DFT results

monoclinic ZrO2 (space group P21/c), Nb on Zr's site next to Sc on Zr's site, charge +1, spin 1/2, about C1 symmetry, nucleus: Zr with 7 O at 2.06 to 2.26 Å, 2.26 Å from the atom with the most spin
functional: r2SCAN on HSE06 geometries
remark: a lower, rearranged state exists; the isotropic part is numerically unsure by about 3 MHz; the isotropic part lacks core polarization; in a test radical the isotropic part was over 25% off the all-electron value
isotropic hyperfine parameter a for zirconium-91: 8.78 MHz